Simulation summary

Q: What does transition-state theory on r2SCAN+rVV10 (no better than guessing on published processes) give for the initial uptake of tricarbonyl(2,3-dimethylbutadiene)ruthenium after the inhibitor butanal (100 Pa; a layer with a one-molecule gap in each cell wherever it stays) on bare Ru(0001) versus methylated amorphous SiO₂ (a model of SiOCH), with 2.8 Si-CH₃ and 1.4 OH per nm² (partial pressure of the precursor: 10 Pa) (remark: this method missed its lab check on sticking probabilities; first steps on ideal surfaces, not a film's selectivity; one patch of a glass that a learned potential made; the limits are for a further step that takes 1 s or no time; the slab may have a lower form; this approach missed its lab check on selectivity; uptake on Ru(0001) may be too high; uptake on SiOCH may be too low)?
A: The lower estimate of log10 of the relative uptake rate, Ru(0001) vs. SiOCH, at T = 250 °C is 12.0, the lower estimate of log10 of the relative uptake rate, Ru(0001) vs. SiOCH, at T = 350 °C is 11.1, the log10(uptake rate on Ru(0001) / uptake rate on SiOCH) at 250 °C, upper limit is 13.6 and the log10(uptake rate on Ru(0001) / uptake rate on SiOCH) at 350 °C, upper limit is 13.7.